Crystal; Symmetry; Case; Method; Remark; Result
clean Pt(111); -; "O atom (in O3Ru; bonded to Ru, and to Pt of the surface; one of 2 alike) of the adsorbed product of the step RuO4 → RuO3* + O*, surface concentration Γ = 0.94 nm⁻²"; RPBE ΔSCF on r2SCAN+rVV10 geometries; "not checked against measurements; the program warned about the relaxation's electronic state; the product may have lower forms"; ΔEB(O 1s) relative to Ru-bonded O in RuO₄ gas with the surface's pre-adsorption work function added -3.74 eV
clean Ru(0001); -; band of the umbrella of CH3 bonded to O (one mode per cell) at the reacting site before the step OMe* + H* → MeOH (earlier: MeOH dissociates at a bond to H), A_cell = 1.0 nm²; DFT-PBEsol; such values missed their lab check in r2SCAN+rVV10; harmonic vibrational frequency 1376 cm^-1
acetylacetone (enol) adsorbed on bare rutile TiO2(110); -; coverage 0.87 per nm², intact; r2SCAN+rVV10; at best metastable, as a reacted form is lower in r2SCAN+rVV10; "minimum O-Ti distance between adsorbate O and surface Ti 2.16 Å; maximum change in O–H bond length upon adsorption -0.026 Å; maximum change in C–O bond length upon adsorption 0.024 Å; maximum adsorption-induced C–C bond length change -0.015 Å"
T-phase (P42/nmc) Hf₀.₅Zr₀.₅O₂ (101) film with 6 layers of metal ions and vacuum on both sides; -; indexed on a 3.6 × 3.6 × 5.2 Å cell, Hf and Zr in alternate planes, bare, doped with 2 Y for Hf and 1 O vacancy per 45 Å² cell, dopants in the second cation layer; PBEsol on r2SCAN+rVV10 geometries; not checked against measurements; "energy of solution of cubic bixbyite Y₂O₃ with formation of monoclinic HfO₂ -0.694 eV per Y; Δ(E_vac,near − E_vac,far) on doping (faces near to and far from the dopants) -1.02 eV"
w-Al₀.₆₇Sc₀.₃₃N:B with B at 16.7% of cation sites; -; (0001) film, -3% epitaxial strain, one Al₂₄Sc₁₆B₈N₄₈ SQS supercell; DFT (LDA); not checked against measurements; "lattice parameter a 3.103 Å; lattice constant c 4.941 Å"
amorphous InGaZnO₄ (a-InGaZnO₄); -; "O atom (bonded to 4 Zn; 3.27 Å from the defect) at an O vacancy (charge +2; the missing O was bonded to 2 In and 2 Zn; nearest metals Zn at 2.2 Å, In at 2.4 Å, In at 2.4 Å, Ga at 3.0 Å and Zn at 3.5 Å)"; HSE06 on r2SCAN geometries; "such values missed their lab check; a learned potential made the glass; includes a lasting rearrangement of the glass"; NQCC C_Q for ¹⁷O 2.93 MHz
a-Al₂O₃ (7.2 OH/nm²); -; "reaction C6H15OSi* + H* → C6H16OSi at a full inhibitor layer of butyl(dimethylamino)dimethylsilane (bound by SiMe2(nBu)(NMe2) + H* → SiC6H15* + C2H7N; 2.7 per nm²), slab cell with a surface area of 1.11 nm²"; transition-state theory on r2SCAN+rVV10; "this method missed its lab check on layers' densities and losses; one patch of a glass that a learned potential made; the slab has a lower form"; "log10(net TOF / s⁻¹) at 150 °C, without competing reactions 2.7; log10(net TOF / s⁻¹) at 250 °C, without competing reactions 6.0; log10(net TOF / s⁻¹) at 350 °C, without competing reactions 8.1; log10(net TOF / s⁻¹) at 450 °C, without competing reactions 9.6"
(111) slab in vacuum with 5 cation layers cleaved from bulk cubic HfO₂ (space group P4̄3m); -; in-plane lattice relaxed, with areas as cut, bare, held to its symmetry; r2SCAN+rVV10; "this method missed its lab check; keeps its phase only while its symmetry is held"; "Δd_1,2/d_bulk (cation layers counted from the higher-vacuum-level face) 2.6 %; Δd_2,3/d_bulk (cation layers counted from the higher-vacuum-level face) 4.9 %; Δd_3,4/d_bulk (cation layers counted from the higher-vacuum-level face) 5.2 %; Δd_4,5/d_bulk (cation layers counted from the higher-vacuum-level face) 5.0 %"
titanium monosilicide (TiSi); Pnma; (100) surface, outer planes as cut: Si/Si/Ti/Ti at depths of 0.0/0.6/1.4/2.4 Å, axes: 6.5 × 3.6 × 5.0 Å; rev-vdW-DF2; not checked against measurements; E_vac − EF 5.07 eV
amorphous In2O3; -; reaction In-O + H2O → In-OH + H-O of one molecule with one In-O bond, lowest found in a search over such bonds; r2SCAN on r2SCAN+rVV10 geometries; "the same calculation in r2SCAN+rVV10 missed its lab check on reaction energies; a learned potential made the glass; the search is unsure in glasses with a metal; the attacked bond doesn't fully break"; energy of reaction from the separated gas molecule and glass, negative when energetically favored -0.41 eV
AlN(101̄0) surface with every topmost Al capped by one OH and every topmost N by one H; -; "surface N atom (bonded to 4 Al; 2.6 Å below the surface's top heavy atom; one of 6 alike)"; HSE06 ΔSCF on r2SCAN+rVV10 geometries; "its lab check passed, but had no case like this; the surface is metastable, as it has a lower form"; "EB(N 1s) (E_vac = 0, calibrated to one experimental line) 401.98 eV; N 1s core-level shift with respect to the substrate line 0.08 eV"
2H-phase MoSe₂ (P63/mmc) with 2.08% Cl-for-Se substitution (dopant concentration 6.7×10²⁰ cm⁻³); -; non-SOC calculation, bulk layered phase, ordered array of charge-neutral dopants, undoped lattice constants from r2SCAN+rVV10; LAK on r2SCAN+rVV10 geometries; "not checked against measurements; the sampled k-points may miss some valleys"; Fermi energy above the conduction band edge for jellium doping of the pure host to the same electron density 0.131 eV
Ti(N(CH3)2)2(CH3)Cl adsorbed on Al-terminated Al3Ti(110); -; -; rev-vdW-DF2; -; "largest Ti-N bond length inside the adsorbate 2.27 Å; largest C-N bond length inside the adsorbate 1.49 Å; Ti–Cl bond length in the adsorbate 2.43 Å"
surface-fluorinated bixbyite Y₂O₃(111) (3.1 F_br/nm²); -; "surface O atom (bonded to 4 Y; 1.8 Å below the surface's top heavy atom; one of 12 alike)"; r2SCAN on r2SCAN+rVV10 geometries; -; "net Bader charge of the oxygen atom in the ground state -1.46 e; Q_Bader of O (final state, incl. core-hole charge) -0.87 e; peak-to-peak variation of the initial-state oxygen 1s shift among like atoms 0.46 eV"
ScCuGe; P6̄2m; DFT-r2SCAN optimised crystal structure; r2SCAN with spin–orbit coupling + Boltzmann transport with a constant mean free path; "the same calculation in r2SCAN missed its lab check; the mean Hall coefficient's sign depends on the scattering that is assumed; so anisotropic that a polycrystal's value can lie far from the mean"; "295 K ordinary Hall coeff. (low field, B along a, − for electrons, + for holes) -17.7 ×10⁻¹⁰ m³/C; low-field ordinary RH (295 K, H ∥ c) 31.7 ×10⁻¹⁰ m³/C; orientationally averaged weak-field ordinary Hall coefficient at 295 K -1.25 ×10⁻¹⁰ m³/C"
bare Mo(110); -; "surface Mo atom (bonded to 10 Mo, and to Zn of the adsorbate; level with the adsorbate-free surface's top heavy atom; one of 4 alike) beside the adsorbed product of the step ZnEt* → Zn* + Et* (earlier: ZnEt2 dissociates at its bond to Et), coverage 0.89 per nm²"; r2SCAN on r2SCAN+rVV10 geometries; the product may have lower forms; "net Bader charge of the molybdenum atom in the ground state -0.07 e; Q_Bader of Mo (final state, incl. core-hole charge) -0.52 e; peak-to-peak variation of the initial-state molybdenum 3d5/2 shift among like atoms 0.19 eV"
gas-phase DEA channel AsO(OH) + e⁻ → AsO + OH⁻; -; -; PBE0-D3(BJ)//ωB97X-D3(BJ); not checked against measurements; thermodynamic energy threshold E_thr at 0 K 2.29 eV
an isolated pair of neutral Rh and Ba atoms; -; lowest electronic state found, relative to the separate atoms; scalar-relativistic PBE0; not checked against measurements; "pair potential V(r) at r = 0.35 Å 9186.5 eV; pair potential V(r) at r = 0.4 Å 6368.8 eV; pair potential V(r) at r = 0.45 Å 4601.5 eV; pair potential V(r) at r = 0.5 Å 3404.1 eV; pair potential V(r) at r = 0.6 Å 1916.8 eV; pair potential V(r) at r = 0.7 Å 1108.1 eV"
indium zinc oxide (amorphous, 2 In per 1 Zn); -; "O atom (bonded to 2 In and 2 Zn; 3.15 Å from the defect) at an O vacancy (charge 0; the missing O was bonded to 2 In and 2 Zn; nearest metals In at 1.7 Å, Zn at 2.2 Å, In at 2.4 Å, Zn at 2.6 Å and Zn at 3.3 Å)"; DFT-r2SCAN; "not checked against measurements; a learned potential made the glass; with the core hole its sign may differ"; "O 1s binding energy shift in the initial-state approximation, relative to the O mean in the pristine film 0.41 eV; defect-induced initial-state shift in the O 1s binding energy of the same atom 0.14 eV"
low quartz (silicon(IV) oxide); -; nearest-neighbor C_O–C_O pair, charge +1, spin 1/2, about C1 symmetry, nucleus: C with 1 C at 1.30 Å and 2 Si at 1.87 Å, part of the defect and with the most spin; r2SCAN on HSE06 geometries; this charge is never the stable one; N↑ − N↓ in the atom's Voronoi cell 0.336 electrons
the aqueous reaction Br2 + Si(OH)3(SiH3) → SiBr(OH)3 + SiH3Br; -; undissociated molecules at 1 mol/L in pure water, no explicit solvent; PBE0-D3(BJ)/SMD//B3LYP-D4; checked against only a few measurements; ΔrG(25 °C) -288.0 kJ/mol
clean W(110); -; "reaction [S]* + Mo(CO)6 → [S]Mo(CO)5* + CO at a full inhibitor layer of benzenethiol (bound by PhSH → C6H5* + S* + ½ H2; 2.0 per nm²), 1.48 nm² periodic slab, gas held at 10 Pa"; transition-state theory on optB88-vdW//r2SCAN+rVV10; "not checked against measurements; from a constrained structure, not a true saddle; with estimated vibrations"; "Arrhenius parameter Ea for the rate constant from the adsorbed state at 250 °C 0.23 eV; base-10 logarithm of the unimolecular rate constant from the adsorbed state in s⁻¹ at 250 °C 10.9; log10 of the reverse rate constant in s⁻¹ at 250 °C 4.4; log10 of the reaction probability at 250 °C -4.0"
wz-GaN:Sr,Ge with 8.33% Sr and 8.33% Ge as percentages of all cation sites; -; zero stress, single Ga₄₀Sr₄Ge₄N₄₈ SQS, monodomain state; DFT-HSE06; not checked against measurements; "C11 306 GPa; C12 120 GPa; C13 99 GPa; C33 326 GPa; C44 83 GPa"
amorphous SiBCN with 8% H (modelled as Si28B24N54C8H10); -; reaction Si-N + NH3 → Si-NH2 + H-N of one molecule with one Si-N bond, at the bond with the lowest transition state found; PBE0-D3(BJ) on r2SCAN+rVV10 geometries; "barely checked against measurements; the glass is a bond-switching model; this glass's gap and easiest reactions may be those of defects; probably about 0.2 eV too low, to judge by coupled cluster on molecules"; transition-state energy above the molecule's lowest state beside the bond 0.64 eV